DFT results

[r2SCAN meta-GGA] orthorhombic Sr2Zn5Al5 in Pmmm, #47: calculated band gap = 0.00 eV
[r2SCAN meta-GGA] rhombohedral Er5Zr3N8 in R-3m, #166: formation energy = -2.06 eV per atom
[r2SCAN meta-GGA] Tl2SeBr4 in I4/mmm, gap: HSE06, wavelength: 589, thickness: 500: calculated Kane energy of the transition across the least direct gap = 0.00 eV
[Boltzmann equation in r2SCAN, with S's mass set to 1] orthorhombic Zr3AuS in Cmcm, #63, temperature: 300, mass of: S, mass: 1.0 (remark: without scattering by electrons; metallic, and in good metals electrons carry most of the heat; the lattice part leaves out scattering by electrons, so may be too high): mean lattice thermal conductivity at 300 K by the Boltzmann equation in r2SCAN, with one element's mass changed = 2.68 W/(m K), lattice thermal conductivity in its best direction at 300 K by the Boltzmann equation in r2SCAN, with one element's mass changed = 3.18 W/(m K), lattice thermal conductivity in its worst direction at 300 K by the Boltzmann equation in r2SCAN, with one element's mass changed = 1.96 W/(m K), ratio of the best direction's lattice thermal conductivity to the worst's at 300 K by the Boltzmann equation in r2SCAN, with one element's mass changed = 1.62, mean lattice thermal conductivity with one isotope of each element at 300 K by the Boltzmann equation in r2SCAN, with one element's mass changed = 2.73 W/(m K), lattice thermal conductivity along a at 300 K by the Boltzmann equation in r2SCAN, with one element's mass changed = 2.91 W/(m K)
[r2SCAN meta-GGA] tetragonal YTi2Fe9 in P4/mbm, #127: shear modulus = 74 GPa, Young's modulus = 187 GPa
[r2SCAN meta-GGA] rhombohedral Sr6BiAl(BO3)6 in R-3, #148: lattice thermal conductivity along a at 300 K by the Boltzmann equation in r2SCAN = 1.55 W/(m K), lattice thermal conductivity along b at 300 K by the Boltzmann equation in r2SCAN = 1.55 W/(m K), lattice thermal conductivity along c at 300 K by the Boltzmann equation in r2SCAN = 1.82 W/(m K), free path beyond which half of the heat is carried at 300 K by the Boltzmann equation in r2SCAN = 21.5 nm, mean lattice thermal conductivity with one isotope of each element at 300 K by the Boltzmann equation in r2SCAN = 1.65 W/(m K), share of the heat-carrying phonons' scattering that is by four-phonon collisions at 300 K by the Boltzmann equation in r2SCAN = 8.7 %
[r2SCAN meta-GGA] tetragonal HfNi2B2 in I4/mmm, #139: density = 10.44 g/cm³, energy above competing phases = 32 meV/atom, cohesive energy = 6.29 eV/atom, states at Fermi level = 0.50 per eV per atom
[r2SCAN meta-GGA] hexagonal BaGaGe in P6_3/mmc, #194: spin polarisation of the current, negative for the minority spin = 0.00 %, lowest plasma frequency of any direction = 2.29 eV, highest plasma frequency of any direction = 3.57 eV, resistivity times mean free path = 24.6 10⁻¹⁶ Ω m², resistivity times mean free path, along the best axis = 20.0 10⁻¹⁶ Ω m², resistivity times mean free path, along the worst axis = 46.4 10⁻¹⁶ Ω m²
[HSEsol] cubic ordered Mg0.75Zn0.25S in P-43m, #215: formation energy = -1.41 eV per atom
[AMSET without the carriers' screening of phonons (r2SCAN's bands fitted to HSE06's, with spin-orbit coupling)] orthorhombic Rb2SeS2 in Cmc2_1, #36: share of polar phonons in the pure crystal's scattering of electrons at 600 K = 97 %, ratio of the best axis's peak power factor with electrons at 600 K by AMSET to the worst axis's at that doping = 104.3, peak power factor with electrons at 600 K by AMSET along the best axis = 7.9 μW/(cm K²), conductivity with 10¹⁹ electrons per cm³ at 600 K by AMSET = 10 S/cm, mobility with 10¹⁹ electrons per cm³ at 600 K by AMSET = 6 cm²/(V s)
[HSE06 hybrid DFT] NaInS2 in R-3m: calculated least direct gap = 3.05 eV
[r2SCANh] rhombohedral Sr6CdHf(BO3)6 in R-3, #148: electronic permittivity = 3.03, lowest optical vibration at Γ = 82 cm⁻¹, highest vibration at Γ, with the longitudinal shift = 1390 cm⁻¹